Computed values

Crystal & Space group & Case & Theory & Remark & Result \\
\hline
Rh-Ni-Mg-In compound Rh$_2$Ni$_2$Mg$_3$In & Fmmm & (100)-plane biaxial strain: +3%, cell clamped out of plane & PET-MAD-S 1.6 (machine-learned potential) & - & E$_{strain}$ 19.44 meV per atom; mean in-plane stress σ$_∥$ (positive = tensile) 6.616 GPa \\
Ti-Ru-Ni-Al compound Ti$_2$RuNiAl$_2$ & P$\bar{6}$m2 & - & DFT-PBEsol & - & near-Fermi-level density of states (DOS, window half-width ≈ 0.2 eV) 0.763 states/eV per atom; shear modulus (VRH average) 48.78 GPa; polycrystalline Young's modulus (Hill) 133.0 GPa; elastic modulus C$_{11}$ 277.7 GPa; elastic modulus C$_{12}$ 142.8 GPa; elastic modulus C$_{13}$ 96.44 GPa \\
BaNiSn2Ge & I4mm & - & DFT-HSE06 & - & near-Fermi-level density of states (DOS, window half-width ≈ 0.2 eV) 0.296 states/eV per atom \\
Br$_2$ClK$_3$ & P$\bar{3}$m1 & under 2 GPa pressure & DFT-r2SCAN & without LO-TO splitting & ω$_{max}$(Γ) 190 cm⁻¹ \\